IrGe<sub>4</sub> [P3<sub>1</sub>21, trigonal], under biaxial strain of -1.5% in the (0001) plane / N12 / electronic density of states near the Fermi level (within about 0.4 eV) 0.254 states/eV per atom
SrLa<sub>2</sub>Pd<sub>9</sub> [R-3m, rhombohedral] / DFT (r2SCAN) / electronic density of states near the Fermi level (within about 0.4 eV) 0.506 states/eV per atom